| crystal | symmetry | system | theory | mean bond length d_N–Ga from the defect N to its 3 nearest Ga atoms (64-atom host supercell, 1×1×1 k-mesh) [Å] | total magnetic moment (spin contribution) [μB] |
|---|---|---|---|---|---|
| zinc-blende GaAs | F-43m | As on Ga's site next to N on As's site, charge 0, C3v symmetry | r2SCAN meta-GGA | 1.929 | 0 |